crystal	space group	case	theory	remark	CBM effective mass [m₀]	experiment
4H-ZnS	P63mc	-	LDA	-	0.16	ZnS (phase not stated): electron mass 0.28 m_e (at Γ)
MoW$_{3}$S$_{2}$Se$_{6}$	#156	-	r2SCAN+rVV10	-	0.51	-
GeBi$_{3}$SbTe$_{7}$	#156	+1.2% biaxial strain parallel to (0001)	r2SCAN+rVV10	-	0.15	-
PbCdTe$_{2}$	#156	-	PBE	-	0.33	-
orthorhombic Pb4SSeTe2	Pmm2	under biaxial strain of +1.6% in the (001) plane	optB86b-vdW	doubtful: the result may have an error that comes from the set-up or the analysis	0.17	-
Li$_{3}$ScAs$_{2}$Mo$_{2}$O$_{14}$	#2	in the Li$_{3}$AlAs$_{2}$Mo$_{2}$O$_{14}$ lattice	PBE	doubtful	3.05	-
Li$_{3}$PS$_{4}$	#121	+2% [110] uniaxial strain	PBEsol	doubtful	1.19	-
rutile SnO2	P42/mnm	+1% biaxial strain in the (001) plane	LAK	-	0.21	unstrained SnO2 (P42/mnm): electron mass 0.3 m_e (density-of-states)
ZnCd$_{2}$SeTe$_{2}$	#44	+1% biaxial strain parallel to (100)	LDA	-	0.05	-
Hf2Si2SO7	Cm	-	LDA	-	1.53	-
AlGaPSb	#160	-	PBEsol	doubtful: the gap is so narrow that the bands may be inverted	0.13	-
CsCl-type KI	-	-	PBE	-	0.30	KI (phase not stated): electron mass 0.536 m_e (polaron mass, at 5 K or lower, cyclotron resonance)
Sr2SnS4	Ama2	-2% uniaxial strain along [100]	PBEsol	-	0.41	-
ZrSi$_{2}$O$_{6}$	#21	-	GLLB-SC	-	0.65	-
AlTlZnO$_{4}$	#160	-	r2SCAN	-	0.26	-
Sc$_{3}$C$_{2}$Br	#164	in the Sc$_{3}$C$_{2}$Cl lattice	TASK	-	0.49	-
LiMnPO4	Pnma	+2.4% biaxial strain in the (001) plane, other dimensions held	PBE	doubtful	2.49	-
Sr$_{2}$Cl$_{2}$BrI	#160	-	GLLB-SC	-	0.38	-
ordered Ge$_{0.5}$Sn$_{2.5}$N$_{4}$	#6	-	LDA	-	0.13	-
ordered Ga$_{0.5}$Al$_{0.5}$As	#8	-0.8% biaxial strain parallel to (100)	PBEsol	doubtful	0.10	-
InSe	-	sheet, +1.5% biaxial strain in its plane	PBE	-	0.17	-
NbYO$_{4}$	#4	-	TPSS	-	1.48	-
BCT-ZnO	-	+3% biaxial strain parallel to (001)	PBEsol	-	0.14	unstrained ZnO (phase not stated): electron mass 0.27 m_e (4 K)
cubic TiBaO$_{3}$	#221	-1.5% biaxial strain parallel to (001)	PBEsol	-	0.56	unstrained TiBaO3 (phase not stated): electron mass 10 m_e (smallest effective mass, slightly oxygen-deficient)
SnPbTl$_{2}$F$_{6}$	#123	-	LDA	doubtful	0.52	-
ordered Sn$_{0.75}$Ge$_{0.25}$O$_{2}$	#12	-1.6% [010] uniaxial strain	PBE	-	0.18	-
LiNaSO	#156	-	r2SCAN	-	0.60	-
Mg$_{2}$Ag$_{2}$CS	#99	in the Na$_{2}$Mg$_{2}$CS lattice	WC	-	0.14	-
FeBiLaScO$_{6}$	#146	+2.4% biaxial strain parallel to (0001)	PBEsol	doubtful	5.19	-
BeS$_{2}$	#66	+4.5% biaxial strain parallel to (001)	PBEsol	-	0.37	-
ZnTiO2Cl2	Pmm2	-	vdW-DF-cx	-	1.05	-
AuAgSe	#67	-	PBE	-	0.48	-